La3Ru2Sn7 (Cmmm); DFT-r2SCAN; n(Sn 5s) per atom summed over filled states: 1.4; DOS-weighted average of E − EF over occupied Sn 5s states: -7.42 eV; n(Sn 5p) per atom summed over filled states: 2.5; DOS-weighted average of E − EF over occupied Sn 5p states: -2.64 eV
Y2RhPd3Ga4 (P-4m2); DFT-r2SCAN; n(Y 4d) per atom summed over filled states: 1.8; DOS-weighted average of E − EF over occupied Y 4d states: -2.50 eV; n(Rh 4d) per atom summed over filled states: 8.4; DOS-weighted average of E − EF over occupied Rh 4d states: -2.54 eV; n(Pd 4d) per atom summed over filled states: 9.2; DOS-weighted average of E − EF over occupied Pd 4d states: -3.73 eV